DFT results

crystal & case & functional & remark & log10 of the net rate per site in s⁻¹, ignoring competing reactions (150 °C) & log10 of the net rate per site in s⁻¹, ignoring competing reactions (250 °C) & log10 of the net rate per site in s⁻¹, ignoring competing reactions (350 °C) \\
\hline
pristine Ru(0001) & reaction Ru(PhEt)(Et-chd) → Ru(PhEt)* + Et-chd* (Ru(PhEt)(Et-chd) = (1-ethyl-1,4-cyclohexadiene)(ethylbenzene)ruthenium) at a full inhibitor layer of aniline (bound by aniline → C6H6N* + ½ H2; 1.9 per nm²), less one molecule per cell,, in-plane cell area 1.57 nm², pressure of the gas 10 Pa & transition-state theory on rev-vdW-DF2//r²SCAN+rVV10 & not checked against measurements; a by-product's leaving isn't counted; from a constrained structure, not a true saddle; the product can fall back, so it assumes a further step that takes 1 s; with estimated vibrations & -9.2 & -4.9 & -2.8 \\
amorphous SiO$_2$ with 4.1 OH/nm² & reaction O-H* + Ru(EtCp)(NC4H4) → O-Ru(EtCp)* + pyrrole (Ru(EtCp)(NC4H4) = (ethylcyclopentadienyl)(pyrrolyl)ruthenium) at a full inhibitor layer of acetic acid (bound by AcOH + OH* → C2H3O2* + H2O; 3.4 per nm²), in-plane cell area 1.45 nm², pressure of the gas 10 Pa & transition-state theory on HSE06-D3(BJ)//r²SCAN+rVV10 & not checked against measurements; from a constrained structure, not a true saddle; one patch of a glass that a learned potential made; the separated products may be too high; the slab has a lower form; with estimated vibrations & -25.0 & -20.7 & -17.7 \\